Simulation summary

Calculations on a shorted capacitor of tetragonal (P4mm) BaTiO3 (001) between Pt(001) electrodes (17 cation planes thick, ending in TiO2, fcc Pt strained to fit the film, abrupt single-domain model, with Al in place of all the outermost cations at its top interface, polarized toward the top interface, reached by spontaneous reversal from the opposite polarity, at the interface that the polarization points away from) with r2SCAN+rVV10 (remark: not checked against measurements) yield a number of contacts per unit area between film O and electrode Pt atoms of 12.7 per nm², a minimum O(film)–Pt(electrode) interatomic distance d_min of 2.11 Å, a mean contact distance d(O_film–Pt_electrode) of 2.11 Å, a number of contacts per unit area between film Ti and electrode Pt atoms of 25.4 per nm², a minimum Ti(film)–Pt(electrode) interatomic distance d_min of 2.92 Å and a mean contact distance d(Ti_film–Pt_electrode) of 2.92 Å.